Calculated properties

amorphous InGaZnO₄, O atom (neighbours Ga at 1.98 Å (which has 4 O), In at 2.10 Å (5 O), Zn at 2.14 Å (4 O), In at 2.18 Å (5 O); 2.45 Å from the defect) at interstitial H (charge -1; as H on metal; nearest metals Zn at 1.7 Å, Ga at 1.8 Å, Zn at 2.7 Å, Ga at 2.9 Å and Zn at 3.0 Å) by r²SCAN ΔSCF (remark: not checked against measurements; a learned potential made the glass; usually not the lowest form at this charge; without the cell's charged background, about 0.2 eV higher per unit of positive charge) => ΔBE(O 1s) relative to the O mean in the defect-free film -0.12 eV